DFT results

With r²SCAN+U+rVV10, we obtain for tetragonal Rb₂NiAuBr₆ (I4/mmm, No. 139) an average volume per atom of 29.5 A^3/atom. Calculations on ZrTl (P4/mmm) with r²SCAN yield an ε1 at 633 nm of 5.6 and an imaginary relative permittivity (2nk) at 633 nm of 19.